Na2TaBiO6 (R3), biaxially strained by +0.8% in the (0001) plane / DFT (PBEsol) / strain energy 1.108 meV/atom / direction-averaged in-plane stress σ_ip (positive for tension) 1.847 GPa
IrPS (P213), +3.6% axial strain along [001] at fixed cross-section / SevenNet-0 (machine-learned potential) / strain energy 15.10 meV/atom / σ (uniaxial, tension positive) 8.445 GPa
Ba3B2Ti3O12 (P-62m), biaxially strained by +1.6% in the (0001) plane / DFT (PBEsol) / strain energy 5.310 meV/atom / direction-averaged in-plane stress σ_ip (positive for tension) 4.066 GPa
ordered Mo0.75W0.25O3 (Cm), biaxially strained by -1.2% in the (001) plane / vdW-DF / strain energy 1.741 meV/atom / direction-averaged in-plane stress σ_ip (positive for tension) -1.691 GPa
L12 MnNi3 (Pm-3m), +1% uniaxial strain along [110] / MEAM (force field) / strain energy 0.665 meV/atom / σ (uniaxial, tension positive) 1.860 GPa
Mo3S3Se2Te (P3m1), +1.6% uniaxial strain along [1-100], other dimensions held / r2SCAN+D3(BJ) / strain energy 2.932 meV/atom / σ (uniaxial, tension positive) 2.904 GPa
InAl3PSb3 (R3m), -1% uniaxial strain along [11-20] / DFT-LDA / strain energy 0.732 meV/atom / σ (uniaxial, tension positive) -0.854 GPa
ordered ScP0.25As0.75 (Cmmm), +3% axial strain along [010] at fixed cross-section / PET-OMat-S (machine-learned potential) / strain energy 9.510 meV/atom / σ (uniaxial, tension positive) 4.744 GPa